Computed values

Crystal; Space group; System; Theory; Number of Li atoms inserted per formula unit
NiTi(PO₄)₂; No. 11; element: Li; the filling of voids (a learned potential's choice of filling); 0.5